Simulation summary

crystal	space group	case	functional	remark	enthalpy of formation [eV/atom]	measured
cubic K3Sb	Fm-3m	-	PW91	doubtful: it includes the strain energy of another functional's geometry	-0.40	K3Sb (hexagonal DO18, P63/mmc): formation enthalpy -188 kJ/mol (298 K)
BaGaO6SrV	No. 216	-	DFT (PBEsol)	-	-2.61	-
CoRh	No. 12	-	MACE-MPA-0 (machine-learned potential)	-	0.05	-
ordered Sn1.5Ge1.5C	No. 160	-	DFT (PBE)	doubtful: it includes the strain energy of another functional's geometry	0.63	-
ordered W0.5Mo0.5Te2	-	sheet	optB88-vdW	-	-0.06	-
InGaAlSbAs2	Pm	-	PET-OMat-S+D3(BJ) (machine-learned potential)	-	-0.17	-
Al6Co2NiPtRh2	No. 44	-	DFT-LDA	doubtful: it includes the strain energy of another functional's geometry	-0.83	-
PtPd3Ni2Si3	Amm2	-	SevenNet-l3i5 (machine-learned potential)	-	-0.68	-
AlGa3In2P6	No. 8	-	RPBE	doubtful: it includes the strain energy of another functional's geometry	-0.38	-
Ti8CN3	Cmmm	-	PET-OMat-S (machine-learned potential)	-	-1.20	-
spinel Ge3N4	-	-	WC	doubtful: it includes the strain energy of another functional's geometry	-0.12	Ge3N4 (phase not stated): formation enthalpy -65.27 kJ/mol (298 K)
Bi2S2SeSn	No. 71	-	DFT (PBE)	-	-0.20	-